[PBEsol] LaAg2 (space group P6/mmm, hexagonal): heat of formation = -0.3 eV/atom
[GLLB-SC] InGa2P3 (space group Imm2, orthorhombic), 8 GPa: calculated band-gap energy = 2.3 eV
[HSE03] LaAgOS (space group I-4m2), on the lattice of YAgOS: calculated band-gap energy = 1.0 eV
[PBEsol] Pb2ZrTiO6 (space group Pmm2, orthorhombic): cell parameter a = 4.007 Å, b lattice parameter = 7.932 Å, unit-cell edge length c = 4.274 Å, density = 7.938 g/cm³, average nearest-neighbor distance = 2.032 Å
[PET-MAD-S 1.6+D3(BJ) (machine-learned potential)] In2GaN3 (space group Cm, monoclinic), -1.2% [001] uniaxial strain: strain energy = 1.053 meV per atom, tension-positive uniaxial stress = -2.001 GPa
[PBE+D3(BJ)] W3S5Se (space group Cm, monoclinic), biaxially strained by +1% in the (001) plane: cell parameter a = 5.557 Å, b lattice parameter = 9.625 Å, unit-cell edge length c = 6.364 Å, density = 8.060 g/cm³, average nearest-neighbor distance = 2.427 Å, shortest S–neighbor distance in the first coordination shell = 2.411 Å
[LDA] FeBi2SnO6 (space group Cm) (remark: not the ground state): total magnetic moment per atom = 0.4 μB/atom
[PET-MAD-S 1.6 (machine-learned potential)] HfWSbP (space group Imm2, orthorhombic), biaxially strained by -1.2% in the (001) plane: strain energy = 4.766 meV per atom, half-trace of the in-plane stress tensor (compression negative) = -3.380 GPa
[TPSS] Fe2Ni (space group P-3m1, trigonal): total magnetic moment per atom = 2.0 μB/atom
[PBE] NiAs-type CrSb (space group P63/mmc), no spin (remark: doubtful: it includes the strain energy of another functional's geometry): energy relative to the FM-initialized state = 537.5 meV per Cr atom
[r²SCAN+rVV10] W2Pt (space group Fm-3m, cubic): volume = 18 Å³/atom
[HSE06] AlI3, freestanding sheet: VBM depth below vacuum = 6.8 eV